Simulation summary

When Ru substituting for Ti at the coincidence interface of C54 TiSi2(001) with two sheets of graphene (one solute atom per 0.59 nm², matched at 1:4 surface cells, rotated by 0.1°, graphene strained by -2.8% and -3.4%, with a the shortest axis and c the longest) is calculated with RPBE+D4 (remark: not checked against measurements; an idealized interface, with no sites tried inside the graphene), the segregation energy at the most stable site, relative to a substitutional site in bulk TiSi2 (negative = favorable segregation) is -0.06 eV. We ran r2SCAN meta-GGA on substitutional W on a Ti site at the C54 TiSi2(001)/Si-terminated 3C-SiC(111) coincidence interface (Ti-site substitution at 1.0 Å from the interface plane, 0.59 nm² of interface per solute atom, supercell of 3:7 surface unit cells, rotated 10.7°, strain on SiC 1.6% and 1%, cell setting with a shortest and c longest) (remark: not checked against measurements; an idealized interface, with no sites tried inside the SiC) and found that its impurity segregation energy with respect to a substitutional lattice site in bulk TiSi2 (negative if bound) is 0.74 eV. When Zn substituting for Ti at the (113) twin boundary in C54 TiSi2 (one solute atom per 0.72 nm², with a the shortest axis and c the longest) is calculated with RPBE (remark: not checked against measurements), the segregation energy at the most stable site, relative to a substitutional site in bulk TiSi2 (negative = favorable segregation) is -1.53 eV. We ran r2SCAN meta-GGA on Mo replacing Si at the coherent interface between C54-TiSi2(001) and O-terminated α-quartz SiO2(0001) (1 solute per 0.59 nm², 1:1 surface-cell coincidence, twist 0.1°, SiO2 strain -2.9% and -3.4%, axes set so that a < b < c) (remark: not checked against measurements; an idealized interface, with no sites tried inside the SiO2; may not be fully relaxed) and found that its segregation energy at the most stable site, relative to a substitutional site in bulk TiSi2 (negative = favorable segregation) is -1.42 eV. When Ru substituting for Ti at the coincidence interface of C54 TiSi2(001) with Ta-terminated WC-type TaN(0001) (substituting on the most compressed Ti site, one solute atom per 1.38 nm², matched at 7:19 surface cells, rotated by 4.2°, TaN strained by -1.2% and -1.8%, with a the shortest axis and c the longest) is calculated with r2SCAN meta-GGA (remark: not checked against measurements; an idealized interface, with no sites tried inside the TaN; the host has moments that may be an artifact), the impurity segregation energy with respect to a substitutional lattice site in bulk TiSi2 (negative if bound) is -0.20 eV.